Computed values

Calculations on the cleavage of the Hf–O bond by H2SO4 in water for the Hf(OH)3-OHf(OH)3 cluster model of HfO2 (1 M pre-complexed etchant, +3 explicit H2O, new metal-ligand bond forms first) with r2SCAN-D4/SMD//B3LYP-D4 (remark: this method missed its lab check; the metal has fewer neighbors than in many solids, so may react far more easily than its film; the metal may hold too few waters; ωB97M-V's barriers on metals are below measured ones; forms with a further bridge, which can be much lower, were left out) yield a Gibbs energy barrier at 25 °C (largest rise from the reactants or any minimum reached first) of 52.3 kJ/mol and a log10 of the Eyring rate per bond in s⁻¹ (25 °C, 1 mol/L of preassociated etchant) of 3.6.

With PBE0-D3(BJ)/SMD//B3LYP-D4, we obtain for the aqueous Zr(OH)2F-OZr(OH)3 + H2O2 reaction (Zr–O cleaved, etchant O–O bond preserved, ZrO2 cluster model) (3 additional explicit water molecules, 1 M etchant, alternative to the lowest pathway found, incoming group binds to the metal first) (remark: this method missed its lab check; rough, as a constrained structure stands in for a saddle; the metal has fewer neighbors than in many solids, so may react far more easily than its film; the metal may hold too few waters; ωB97M-V's barriers on metals are below measured ones; forms with a further bridge, which can be much lower, were left out) a Gibbs energy barrier at 25 °C (largest rise from the reactants or any minimum reached first) of 85.8 kJ/mol.

Calculations on the aqueous cleavage of the Si-O bond of Si(C2H5)(OH)2-OSiH3 (a cluster model of a low-k film or a silane's monolayer) by H3PO4 (3 additional explicit waters, etchant concentration 1 mol/L, associative mechanism, alternative to the lowest-energy path located) with PBE0-D3(BJ)/SMD//B3LYP-D4 (remark: this method missed its lab check) yield a Gibbs energy barrier at 25 °C (largest rise from the reactants or any minimum reached first) of 79.3 kJ/mol.

With LC-ωPBE-D3(BJ)/SMD//B3LYP-D4, we obtain for aqueous-phase Si–O bond scission in the SiO2 cluster model Si(OH)3-OSi(OH)3 by HF in the presence of acetic acid (3 additional explicit water molecules, 1 M preassociated etchant, alternative associative pathway, not the lowest path found) (remark: this method missed its lab check) a Gibbs energy barrier at 25 °C (largest rise from the reactants or any minimum reached first) of 52.5 kJ/mol.